DFT results

HSE06 run on RuCu₄Al₅ [#12] finished: formation energy per atom = -0.3 eV atom⁻¹
r²SCAN run on tricalcium dinitride [#164] finished: formation energy per atom = -0.9 eV atom⁻¹ [lab value: Ca3N2 (Ia-3): formation enthalpy -103.2 kcal/mol]